When monoclinic ErNaO2 (space group C2/c) is calculated with r2SCAN, the mean electron effective mass is 0.42 electron masses. We ran r2SCAN+U on tetragonal Na2NiNpO6 (space group I4/mmm) and found that its mean electron effective mass is 1.70 electron masses. When orthorhombic Ge2Sr5Te2 (space group Cmce) is calculated with r2SCAN+rVV10, the mean electron effective mass is 0.74 electron masses. When cubic AgCl6Cs2Y (space group Fm-3m) is calculated with r2SCAN+rVV10, the mean electron effective mass is 1.10 electron masses.